First-principles data

DFT-PBEsol run on Si4C3Ge in Pm, No. 6 finished: density of states within about 0.4 eV of the Fermi level = 0.137 states/eV per atom
DFT-PBEsol run on Cd4Zn3SeS6 in C2, No. 5, widely separated impurity pair finished: calculated widest gap near the Fermi level = 1.144 eV, calculated gap between filled and empty levels = 1.144 eV
PET-MAD-S 1.6 (machine-learned potential) run on ScIrSn in P-62m, No. 189 finished: bulk modulus = 126 GPa
HSE12 run on HgTlCl in P4/nmm, No. 129, (1 0 0) slab, 10.9 Å thick (remark: doubtful: it includes the strain energy of another functional's geometry) finished: surface energy = 0.12 J/m²
rMS-RPBEl run on PdIn4 in P4/nbm, No. 125, (1 0 1) slab, 4.3 Å thick (remark: doubtful: it includes the strain energy of another functional's geometry) finished: surface energy = 0.55 J/m²
DFT-HSE06 run on Pt2S3 in R-3m finished: density of states within about 0.4 eV of the Fermi level = 0.188 states/eV per atom
MACE-MPA-0 (machine-learned potential) run on Sc4Ni3PtPd4Zn2Cd2 in Fmm2, No. 42 finished: formation energy = -0.61 eV per atom
DFT-HSE06 run on Si2CN4 in Aea2, Ni substituting for C, 12.5% Ni finished: calculated widest gap near the Fermi level = 3.035 eV, calculated gap between filled and empty levels = 2.676 eV
HISS run on Ti2Zr2MoC5 in R3m, No. 160, neutral Zr on the Mo site (Zr_Mo), periodic cell with 40 atoms finished: density of states within about 0.4 eV of the Fermi level = 0.158 states/eV per atom
SevenNet-0 (machine-learned potential) run on CaMgNbN3 in C2, No. 5 finished: volume = 14.3 Å³ per atom
DFT-PBEsol run on Ni2AuCu8 in C2/m, No. 12, (0 0 1) slab, 16.5 Å thick finished: surface energy = 2.34 J/m²
DFT-r2SCAN run on Cd4Hg2S3Te3 in P1, No. 1, neutral Te on the Cd site (Te_Cd) (site 2 of 4), periodic cell with 24 atoms finished: mean outward shift of the defect site's first shell of neighbours = 0.189 Å, largest shift of a host atom = 0.475 Å